{"formula": "ZnGeN2", "sg": "I-42d", "case": "Te on N's site", "xc": "a hydrogen-like model (on r2SCAN's band mass)", "remark": "a hydrogen-like estimate", "Te donor level below the conduction band minimum (HSE06) [eV]": 0.03, "HSE06 depth of the defect's deepest level from the nearer band edge [eV]": 0.03}